{"compound": "Co₂CaS₄", "space_group": "Fd3̄m, cubic", "method": "PBEsol", "electron effective mass m* [m_e]": 0.58}
{"compound": "ordered CsMgBr₁.₅I₁.₅", "space_group": "P6̄m2, hexagonal", "system": "Cu_Mg, site fraction 1/6", "method": "PBEsol", "theoretical maximum gap around the Fermi energy [eV]": 2.844, "theoretical HOMO-LUMO gap [eV]": 0.335}
{"compound": "ordered AlP₀.₄As₀.₄Sb₀.₂", "space_group": "Imm2, orthorhombic", "system": "neutral V_P (site 2 of 2), 30-atom host supercell, chemical potentials taken from the elemental phases", "method": "PET-OMat-S (machine-learned potential)", "ΔEf [eV]": 4.02}
{"compound": "Sn2GeSi", "space_group": "Pmm2", "system": "As substituting for Sn (next to 2 Ge and 2 Sn), 25% As", "method": "PBE", "density of electronic states g(E) within roughly 0.4 eV on either side of the Fermi level [states/eV per atom]": 0.333}